When monoclinic SrBON(001) surface (P2₁/c) (outermost layer O, subsurface O and Sr₂B₂N, from the bulk band edges) is calculated with r²SCAN, the E_vac − E_VBM is 5.1 eV.
When monoclinic AgCrF₄(100) surface (P2₁/c) (outermost layer half a plane of Ag, subsurface F, from the bulk band edges) is calculated with r2SCAN+U, the E_vac − E_VBM is 5.2 eV.
We ran HSE06 on rhombohedral Nb₂Ru₃Ge₂(101̄1) surface (R3m) (outermost layer half a plane of Ge, subsurface Ru, Nb, Ru, Ge and Ru, from the bulk band edges) and found that its E_vac − E_VBM is 4.6 eV.
We ran HSE06 on monoclinic Sr₂Hf₃O₈(311̄) surface (C2/m) (outermost layer 2 O, subsurface Hf, from the bulk band edges) and found that its E_vac − E_VBM is 7.3 eV.
When monoclinic ordered CuGaTe₀.₅S₁.₅(201̄) surface (C2) (outermost layer Cu, subsurface S, from the bulk band edges) is calculated with r²SCAN, the E_vac − E_VBM is 5.1 eV.
When monoclinic lithium metaarsenate(010) surface (C2/c) (outermost layer Li, subsurface half a plane of O and Li, from the bulk band edges) is calculated with r²SCAN, the E_vac − E_VBM is 7.8 eV.
When rhombohedral ordered Sn₀.₅Ge₀.₅Te(0001) surface (R3̄m) (outermost layer half a plane of Sn, subsurface Te, from the bulk band edges) is calculated with HSE06, the E_vac − E_VBM is 4.0 eV.
When the (010) surface of Co3Se4O10Cl2 (C2/m) (ending in CoCl2 over 3 O, from the bulk band edges) is calculated with r2SCAN+U, the E_vac − E_VBM is 7.2 eV.
When monoclinic TiGe₂O₆(100) surface (C2/c) (outermost layer 2 O, subsurface Ge, from the bulk band edges) is calculated with HSE06, the E_vac − E_VBM is 9.2 eV.
When cubic Cs₂LiLuCl₆(100) surface (Fm3̄m) (outermost layer half a plane of Cs₂Cl₂, subsurface LiLuCl₄, from the bulk band edges) is calculated with r2SCAN+rVV10, the E_vac − E_VBM is 6.4 eV.
When rhombohedral ScInF₆(011̄2) surface (R3̄) (outermost layer half a plane of F, subsurface 2 F and ScIn, from the bulk band edges) is calculated with HSE06, the E_vac − E_VBM is 12.3 eV.
When the (010) surface of MgZn3O4 (Pmn21) (ending in Zn2O2 over MgZnO2, from the bulk band edges) is calculated with HSE06, the E_vac − E_VBM is 7.2 eV.